First-principles data

| Compound | Symmetry | Case | Functional | Remark | Result |
|---|---|---|---|---|---|
| isolated Al adatom on an unsupported 1T-ZrS2 monolayer | - | - | rev-vdW-DF2 | a shallow level, mostly set by the cell's size; depends on the cell's size; such values missed their lab check | transition level above valence band (+1/0) 0.94 eV; transition level below conduction band (+1/0) 0.20 eV; transition level relative to the vacuum level (+1/0) -5.66 eV |
| Si (Fd-3m) doped with 1.56 at.% substitutional Te (7.7×10²⁰ cm⁻³) | - | periodic charge-neutral doping, pristine r2SCAN lattice constants, SOC not included | r²SCAN | the same calculation in HSE06 missed its lab check | calculated change in the band gap on doping (between the host-like band edges) -0.082 eV |
| InGaZnO4 (amorphous, low density, 5.53 g/cm³) | - | Ga atom (bonded to 4 O; 2.90 Å from the defect) at interstitial H (charge -1; as a hydroxyl; nearest metals Zn at 2.4 Å, In at 2.5 Å, In at 2.5 Å, In at 2.6 Å and Ga at 2.9 Å) | HSE06 on r2SCAN geometries | such values missed their lab check; a learned potential made the glass; it may ionize in a larger cell; metals trap two of the electrons, and in HSE06 such forms are almost never as stable as charge +1 | quadrupole coupling C_Q of ⁷¹Ga -27.5 MHz |
| beta-gallium oxide | - | gold-on-gallium substitution (Au_Ga), most stable geometry for each charge state | HSE06 | not checked against measurements | lowest principal value of the elastic dipole (positive if it expands the crystal) (charge +2, Fermi level at the valence band top) 2.3 eV; middle principal value of the elastic dipole (positive if it expands the crystal) (charge +2, Fermi level at the valence band top) 6.1 eV; highest principal value of the elastic dipole (positive if it expands the crystal) (charge +2, Fermi level at the valence band top) 6.8 eV |
| monoclinic hafnium oxide | P21/c | titanium–vacancy complex (Ti_Hf–V_O), charge +1, spin 1/2, on the O site with 3 Hf at a mean 2.08 Å, about C1 symmetry, nucleus: Ti with 6 O at 1.96 to 2.28 Å, part of the defect and with the most spin | HSE06 | not checked against measurements | quadrupole coupling eQVzz/h of ⁴⁷Ti -42.0 MHz; field-gradient asymmetry η 0.56 |
| ZrO2 | Pca21 | Mn on Zr's site | r2SCAN with HSE06 band edges | less sure for a partly filled d or f shell; the host's gap may be too narrow; this method missed its lab check | transition level above valence band (0/-1) 2.29 eV; transition level below conduction band (0/-1) 3.20 eV; transition level above valence band (-1/-2) 2.99 eV; transition level below conduction band (-1/-2) 2.51 eV |
| SiO2 (amorphous, Si-CH3 surface density 4.1/nm²) | - | reaction Ru(tmm)(CO)3 → Ru(tmm)(CO)2* + CO (Ru(tmm)(CO)3 = tricarbonyl(trimethylenemethane)ruthenium), 1.45 nm² of surface per supercell | optB88-vdW//r2SCAN+rVV10 | r2SCAN+rVV10 missed its lab check on barriers; may include the release of crowding strain; one patch of a glass that a learned potential made; the saddle may be that of another motion; the slab may have a lower form | activation barrier (from the adsorbed state) 1.76 eV; transition-state energy (relative to the separated reactants) 1.04 eV |
| (CH3)2NNH2 adsorbed on Ru(0001) precovered with 1.3 dmbd per nm² | - | 1.59 nm² cell, dmbd: 2,3-dimethylbutadiene | optB88-vdW//rev-vdW-DF2 | the same calculation in rev-vdW-DF2 missed its lab check on clean surfaces | adsorption energy (negative if bound) -1.50 eV |
| the gas-phase dissociative ionization e⁻ + SiF2(NMe2) → SiF(NMe2) + F⁺ + 2 e⁻ | - | - | B2GP-PLYP-D3(BJ)//ωB97X-D3(BJ) | not checked against measurements | thermochemical threshold energy at 0 K 21.85 eV |
| Cu2ScSi2 | I4/mmm | - | LAK | not checked against measurements | ballistic conductance per area (across the (001) plane) 0.388 ×10¹⁵ S/m²; ballistic conductance per area (across the (100) plane) 0.414 ×10¹⁵ S/m²; ballistic conductance per area (across the (110) plane) 0.400 ×10¹⁵ S/m²; ballistic conductance per area (across the (101) plane) 0.414 ×10¹⁵ S/m²; ballistic conductance per area (across the (111) plane) 0.399 ×10¹⁵ S/m²; ballistic conductance per area (mean over all planes) 0.406 ×10¹⁵ S/m² |
| rutile TiO2 with 2 Nd for Ti and 1 O vacancy in 12 formula units | - | lowest arrangement found, stress-free, space group P1, the ideal rutile cell's axes a ≤ b | PBEsol on r2SCAN+rVV10 geometries | not checked against measurements; the rutile cell is partly reconstructed; the rutile cell can't hold a distortion that may lower it | mean Born effective charge of O along a -2.73 e; mean Born effective charge of O along b -2.87 e; mean Born effective charge of O along c -2.90 e |
| gas-phase ion-pair formation e⁻ + ZnMe(dmp) → ZnMe⁻ + dmp⁺ (rearranged) + e⁻ | - | dmp: 3-dimethylaminopropyl | PBE0-D3(BJ)//ωB97X-D3(BJ) | not checked against measurements | thermochemical threshold energy at 0 K 7.47 eV |